Computed values

We ran r2SCAN on Ag$_2$SeO$_3$ (P2$_1$/c, no. 14) and found that its hole band mass in a direction inclined at 3° to [100] is 2.2 mₑ, its hole effective mass along b is 5.0 mₑ and its m$_h$ at 3° to the (001) plane normal is 8.7 mₑ.
We ran r2SCAN+U+rVV10 on Li$_2$CaMnI$_6$ (R3, no. 146) and found that its m$_h$ (∥ ab) is 2.9 mₑ and its hole effective mass along the c axis is 5.9 mₑ.
We ran r2SCAN on Bi$_6$TeO$_{12}$ (R$\bar{3}$, no. 148) and found that its m$_h$ (∥ ab) is 2.3 mₑ and its hole effective mass along the c axis is 1.3 mₑ.
When K4HCl3 (Cmmm) is calculated with r2SCAN+rVV10, the hole effective mass along the c axis is 2.5 mₑ.
We ran r2SCAN+rVV10 on KTl$_2$InBr$_6$ (R$\bar{3}$, no. 148) and found that its m$_h$ (∥ ab) is 1.7 mₑ and its hole effective mass along the c axis is 6.7 mₑ.
We ran r2SCAN+rVV10 on Ba$_2$AlS$_4$ (P$\bar{1}$, no. 2) and found that its hole effective mass at 3° from the b axis is 0.98 mₑ and its effective hole mass along a direction tilted 3° from the normal to the b–c plane is 1.5 mₑ.
When C$_{14}$H$_{10}$Cl$_4$ (P2$_1$, no. 4) is calculated with r2SCAN+rVV10, the hole band mass in a direction inclined at 2° to [100] is 2.0 mₑ, the hole effective mass along b is 8.7 mₑ and the m$_h$ at 2° to the (001) plane normal is 30 mₑ.
When K$_2$TeO$_4$ (Fddd, no. 70) is calculated with r2SCAN, the hole effective mass along the c axis is 6.6 mₑ, the hole effective mass along b is 8.9 mₑ and the effective mass of holes in the a direction is 16 mₑ.
We ran r2SCAN+rVV10 on NiC$_8$H$_{12}$S$_4$ (P$\bar{1}$, no. 2) and found that its hole effective mass at 4° from [01$\bar{1}$] is 0.40 mₑ, its hole effective mass at 8° from [011] is 1.1 mₑ and its effective hole mass along a direction tilted 9° from the normal to the b–c plane is 2.8 mₑ.
When AgSiF6 (P-1) is calculated with r2SCAN, the m$_h$* (13° from b*) is 3.4 mₑ, the hole band mass in a direction inclined at 20° to [100] is 8.0 mₑ and the m* of holes at 24° from the c-axis is 12 mₑ.
We ran r2SCAN+rVV10 on La$_2$GeI$_2$ (R$\bar{3}$m, no. 166) and found that its m$_h$ (∥ ab) is 0.84 mₑ and its hole effective mass along the c axis is 16 mₑ.
We ran r2SCAN on K$_5$Pr$_4$Si$_4$O$_{16}$F (I$\bar{4}$, no. 82) and found that its m$_h$ (∥ ab) is 23 mₑ and its hole effective mass along the c axis is 7.2 mₑ.
We ran r2SCAN+U on Zn$_2$Mn$_3$O$_8$ (Pmn2$_1$, no. 31) and found that its effective mass of holes in the a direction is 3.1 mₑ, its hole effective mass along the c axis is 5.8 mₑ and its hole effective mass along b is 18 mₑ.
When TlH$_2$I (Pmmn, no. 59) is calculated with r2SCAN+rVV10, the effective mass of holes in the a direction is 0.34 mₑ, the hole effective mass along b is 0.46 mₑ and the hole effective mass along the c axis is 42 mₑ.
We ran r2SCAN+rVV10 on Rb$_2$TiSeS$_2$ (P$\bar{1}$, no. 2) and found that its hole effective mass at 17° from [11$\bar{1}$] is 2.7 mₑ, its hole effective mass at 18° from [1$\bar{1}$$\bar{1}$] is 6.3 mₑ and its hole effective mass at 11° from [101] is 19 mₑ.
We ran r2SCAN on YCuOTe (P4/nmm, no. 129) and found that its m$_h$ (∥ ab) is 0.39 mₑ and its hole effective mass along the c axis is 2.4 mₑ.
When Ba2LaCu2TaO8 (P4/mmm) is calculated with r2SCAN, the m$_h$ (∥ ab) is 0.44 mₑ.
We ran r2SCAN+rVV10 on CsRbAu$_2$Se$_2$ (Amm2, no. 38) and found that its effective mass of holes in the a direction is 0.57 mₑ, its hole effective mass along b is 0.91 mₑ and its hole effective mass along the c axis is 3.0 mₑ.
We ran r2SCAN on Li$_3$CuO$_2$F$_2$ (Cmmm, no. 65) and found that its hole effective mass along the c axis is 1.3 mₑ, its hole effective mass along b is 5.6 mₑ and its effective mass of holes in the a direction is 18 mₑ.
We ran r2SCAN on BaCl$_2$·H$_2$O (Pnma, no. 62) and found that its effective mass of holes in the a direction is 1.5 mₑ, its hole effective mass along b is 2.9 mₑ and its hole effective mass along the c axis is 4.6 mₑ.
When YAg3Sc2S6 (C2/m) is calculated with r2SCAN, the m* of holes at 12° from the c-axis is 0.48 mₑ, the hole effective mass along b is 1.2 mₑ and the effective hole mass along a direction tilted 12° from the normal to the b–c plane is 4.0 mₑ.
When Sr$_2$CuZn$_2$P$_3$ (P6$_3$/mmc, no. 194) is calculated with r2SCAN, the m$_h$ (∥ ab) is 0.26 mₑ and the hole effective mass along the c axis is 4.0 mₑ.
When C$_{20}$H$_{26}$MnN$_4$O$_{12}$S$_2$ (P$\bar{1}$, no. 2) is calculated with r2SCAN+rVV10, the hole effective mass at 3° from [01$\bar{1}$] is 25 mₑ.
When Na$_6$AtBr$_5$ (C2/m, no. 12) is calculated with r2SCAN+rVV10, the m*$_h$ (∥ [101]) is 0.86 mₑ, the m*$_h$ (∥ [10$\bar{1}$]) is 4.5 mₑ and the hole effective mass along b is 34 mₑ.
We ran r2SCAN+rVV10 on FrTl$_2$NbS$_4$ (I$\bar{4}$2m, no. 121) and found that its m$_h$ (∥ ab) is 0.63 mₑ and its hole effective mass along the c axis is 2.3 mₑ.
We ran r2SCAN+rVV10 on CsCrP$_2$OS$_6$ (C2, no. 5) and found that its hole effective mass along b is 1.6 mₑ, its hole band mass in a direction inclined at 5° to [100] is 1.8 mₑ and its m$_h$ at 5° to the (001) plane normal is 6.7 mₑ.
When Pu$_2$Br$_2$Cl$_3$ (C2/m, no. 12) is calculated with r2SCAN+rVV10, the hole effective mass along b is 9.2 mₑ, the effective hole mass along a direction tilted 9° from the normal to the b–c plane is 30 mₑ and the m* of holes at 9° from the c-axis is 47 mₑ.
When CsAgPdCl$_6$ (P312, no. 149) is calculated with r2SCAN+rVV10, the m$_h$ (∥ ab) is 22 mₑ and the hole effective mass along the c axis is 29 mₑ.
We ran r2SCAN on Li$_6$Zn$_3$(BO$_3$)$_4$ (P$\bar{1}$, no. 2) and found that its effective hole mass along a direction tilted 23° from the normal to the b–c plane is 2.0 mₑ and its m* of holes at 14° from the c-axis is 5.8 mₑ.
When GdInI (P-3m1) is calculated with r2SCAN+rVV10, the m$_h$ (∥ ab) is 0.76 mₑ and the hole effective mass along the c axis is 1.2 mₑ.
When C$_9$H$_{16}$Cl$_2$NO$_8$Pr (P$\bar{1}$, no. 2) is calculated with r2SCAN+rVV10, the effective mass of holes in the a direction is 3.4 mₑ, the m$_h$* (9° from b*) is 17 mₑ and the m* of holes at 17° from the c-axis is 48 mₑ.
When gibbsite Al(OH)3 (P21/c) is calculated with r2SCAN+rVV10, the hole effective mass along b is 5.7 mₑ and the effective mass of holes in the a direction is 41 mₑ.